Computed values

1. Al5RhRu4 in P4/mmm, no. 123, (101)-oriented surface, 8.7 Å film: PBEsol density of electronic states g(E) within roughly 0.2 eV on either side of the Fermi level 0.767 states/eV per atom
2. PdCoLaSb2 in P4/nmm, no. 129: HSE12s density of electronic states g(E) within roughly 0.2 eV on either side of the Fermi level 0.307 states/eV per atom
3. Zn4Cu2Mg in I4/mmm, no. 139, (100)-oriented surface, 9.5 Å film: LDA (remark: doubtful) density of electronic states g(E) within roughly 0.2 eV on either side of the Fermi level 0.224 states/eV per atom
4. AlZnHf4N2 in P-6m2, no. 187, (11-20)-oriented surface, 8.0 Å film: HSE06 density of electronic states g(E) within roughly 0.2 eV on either side of the Fermi level 0.400 states/eV per atom